Simulation summary

Formula, Space group, Method, Remark, Relative energy E_rel (reference: Pnnm structure) [meV/atom]
cubic calcium chloride, "Fm-3m, No. 225", r2SCAN+D3(BJ), doubtful: it includes the strain energy of another functional's geometry, 31.00
monoclinic MgSe2, "C2/m, No. 12", PBEsol, -, 65.27